DFT results

[PBEsol] Si: the Si(001) surface with 1 C, 1 Ge and 1 H added, structure 8a86c4: energy from the start = -4.38 eV
[PBEsol] HfO2: monoclinic HfO2 with 1 C and 4 H added, in charge state +2, structure e26f47: energy from the start = 0.36 eV